DFT results

We ran r2SCAN meta-GGA on NaSbTe2 (R-3m) and found that its magnetic moment is 0.00 μB/atom. When LaAg2Si2 (I4/mmm) is calculated with r2SCAN meta-GGA, the magnetic moment is 0.00 μB/atom. When Sr2MgH6 (P-3m1) is calculated with r2SCAN meta-GGA, the magnetic moment is 0.00 μB/atom. When TiSn(BO3)2 (R-3) is calculated with r2SCAN meta-GGA, the magnetic moment is 0.00 μB/atom. We ran r2SCAN+rVV10 on BaBiF5 (C2/c) and found that its magnetic moment is 0.00 μB/atom. When Y2CuS (Cmcm) is calculated with r2SCAN meta-GGA, the magnetic moment is 0.00 μB/atom. We ran r2SCAN meta-GGA on Ti2NbAl5 (I4/mmm) and found that its magnetic moment is 0.00 μB/atom. When GeVO4 (I41md) is calculated with r2SCAN+U, the magnetic moment is 0.00 μB/atom. We ran r2SCAN meta-GGA on Th2AsON (P3m1) and found that its magnetic moment is 0.00 μB/atom. We ran r2SCAN meta-GGA on SrCaCl2F2 (P4/nmm) and found that its magnetic moment is 0.00 μB/atom. When BaSm2CoO5 (Immm) is calculated with r2SCAN+U (remark: 4f moments left out), the magnetic moment is 0.00 μB/atom. We ran r2SCAN meta-GGA on Sc2Mn3Cu9As7 (P-6) (remark: the magnetic order is undecided) and found that its magnetic moment is 0.00 μB/atom. When Ge4SiS6 (Cc) is calculated with r2SCAN+rVV10, the magnetic moment is 0.00 μB/atom. We ran r2SCAN meta-GGA on TiAl2Si (I4/mmm) and found that its magnetic moment is 0.00 μB/atom. We ran r2SCAN meta-GGA on Ca3Pt4Ge4 (Immm) and found that its magnetic moment is 0.00 μB/atom. We ran r2SCAN+rVV10 on Ba4Ti3O10 (I4/mmm) and found that its magnetic moment is 0.00 μB/atom. We ran r2SCAN meta-GGA on murchisite (Cr5S6) (P-31c) and found that its magnetic moment is 0.31 μB/atom. Experimentally, it has a saturation moment per atom of 0.05 μB (ordered NiAs type, maximum value, in ferrimagnetic state above 158 K). When YAu3Ga2 (Pnma) is calculated with r2SCAN meta-GGA, the magnetic moment is 0.00 μB/atom. We ran r2SCAN meta-GGA on TiCu4Al (Cmmm) and found that its magnetic moment is 0.00 μB/atom. We ran r2SCAN meta-GGA on Ru2MoGa (Fm-3m) and found that its magnetic moment is 0.00 μB/atom. We ran r2SCAN meta-GGA on SrNiGe2 (Cmcm) and found that its magnetic moment is 0.00 μB/atom. We ran r2SCAN meta-GGA on Y3Ni6Ge2 (Im-3m) and found that its magnetic moment is 0.00 μB/atom. We ran r2SCAN+U+rVV10 on CaV2O5 (Pmmn) and found that its magnetic moment is 0.00 μB/atom. When Ti2Mn4Al3 (P-3m1) is calculated with r2SCAN meta-GGA, the magnetic moment is 0.00 μB/atom. When SnBi4Po7 (P-3m1) is calculated with r2SCAN+rVV10, the magnetic moment is 0.00 μB/atom. We ran r2SCAN+rVV10 on ZnSiAsP (Cc) and found that its magnetic moment is 0.00 μB/atom. When Ag2I3Br (P-1) is calculated with rev-vdW-DF2, the magnetic moment is 0.00 μB/atom. We ran r2SCAN+rVV10 on orthorhombic SiP (Cmc21) and found that its magnetic moment is 0.00 μB/atom. When NaMgVO4 (Cmcm) is calculated with r2SCAN meta-GGA, the magnetic moment is 0.00 μB/atom. When Sr3Ga2O6 (C2/c) is calculated with r2SCAN meta-GGA, the magnetic moment is 0.00 μB/atom. When Al2Se3 (Cc) is calculated with r2SCAN meta-GGA, the magnetic moment is 0.00 μB/atom. When HfWO4 (Cmmm) is calculated with r2SCAN meta-GGA (remark: the magnetic order is undecided), the magnetic moment is 0.33 μB/atom.